## amorphous Si22.7Al10B4.5O54N8.8
r²SCAN+rVV10 results
remark: a learned potential made the glass
harmonic heat capacity (500 K): 1.00 J/(g K)
harmonic heat capacity (600 K): 1.07 J/(g K)

## amorphous Fe-Ta-P-Cu (16 at.% Ta, 9 at.% P and 7 at.% Cu, balance Fe)
r2SCAN results
remark: a learned potential made the glass; some cells are partly ordered
harmonic heat capacity (100 K): 0.192 J/(g K)
harmonic heat capacity (150 K): 0.252 J/(g K)
harmonic heat capacity (200 K): 0.283 J/(g K)
harmonic heat capacity (250 K): 0.300 J/(g K)
harmonic heat capacity (300 K): 0.310 J/(g K)
harmonic heat capacity (400 K): 0.321 J/(g K)

## amorphous Hf-Si-Mg-O (cation ratio Hf:Si:Mg = 57:35:8)
r²SCAN+rVV10 results
remark: a learned potential made the glass
harmonic heat capacity (100 K): 0.141 J/(g K)
harmonic heat capacity (150 K): 0.213 J/(g K)
harmonic heat capacity (200 K): 0.271 J/(g K)
harmonic heat capacity (250 K): 0.316 J/(g K)
harmonic heat capacity (300 K): 0.352 J/(g K)
harmonic heat capacity (400 K): 0.401 J/(g K)

## amorphous Hf60Y34Nb6 oxide
r²SCAN+rVV10 results
remark: a learned potential made the glass
harmonic heat capacity (500 K): 0.372 J/(g K)
harmonic heat capacity (600 K): 0.383 J/(g K)

## amorphous Se-Te-Sb (8 at.% Te and 5 at.% Sb, balance Se)
r²SCAN+rVV10 results
remark: a learned potential made the glass
harmonic heat capacity (500 K): 0.289 J/(g K)
harmonic heat capacity (600 K): 0.290 J/(g K)

## amorphous Cu-Zr (42 at.% Zr, balance Cu)
r2SCAN results
remark: a learned potential made the glass
harmonic heat capacity (500 K): 0.326 J/(g K)
harmonic heat capacity (600 K): 0.328 J/(g K)

## amorphous Se-Ge-Sb (23 at.% Ge and 11 at.% Sb, balance Se)
r²SCAN+rVV10 results
remark: a learned potential made the glass
harmonic heat capacity (500 K): 0.297 J/(g K)
harmonic heat capacity (600 K): 0.299 J/(g K)

## amorphous Si-Al-O (cation ratio Si:Al = 67:33)
r²SCAN+rVV10 results
remark: a learned potential made the glass
harmonic heat capacity (500 K): 0.983 J/(g K)
harmonic heat capacity (600 K): 1.05 J/(g K)

## amorphous B0.529N0.471:H (15 at.% H, 2.411 g/cm3)
r²SCAN+rVV10 results
remark: a learned potential made the glass
harmonic heat capacity (500 K): 1.46 J/(g K)
harmonic heat capacity (600 K): 1.64 J/(g K)

## amorphous Ta-Nb-Zr-Y-O (cation ratio Ta:Nb:Zr:Y = 38:30:22:10)
r²SCAN+rVV10 results
remark: a learned potential made the glass
harmonic heat capacity (100 K): 0.159 J/(g K)
harmonic heat capacity (150 K): 0.238 J/(g K)
harmonic heat capacity (200 K): 0.298 J/(g K)
harmonic heat capacity (250 K): 0.343 J/(g K)
harmonic heat capacity (300 K): 0.377 J/(g K)
harmonic heat capacity (400 K): 0.421 J/(g K)

## amorphous Mo-Zr-Co (36 at.% Zr and 12 at.% Co, balance Mo)
r2SCAN results
remark: a learned potential made the glass
harmonic heat capacity (500 K): 0.273 J/(g K)
harmonic heat capacity (600 K): 0.274 J/(g K)

## amorphous Fe73Al18Ta9
r2SCAN results
remark: a learned potential made the glass; some cells are partly ordered
harmonic heat capacity (100 K): 0.212 J/(g K)
harmonic heat capacity (150 K): 0.288 J/(g K)
harmonic heat capacity (200 K): 0.328 J/(g K)
harmonic heat capacity (250 K): 0.351 J/(g K)
harmonic heat capacity (300 K): 0.364 J/(g K)
harmonic heat capacity (400 K): 0.379 J/(g K)